First-principles data

Within r²SCAN, tetragonal NiAgAl$_2$ [P4/mmm] is found to have a d$_{NN}$(Ni–Al) of 2.48 Å and a d$_{NN}$(Ag–Al) of 2.81 Å.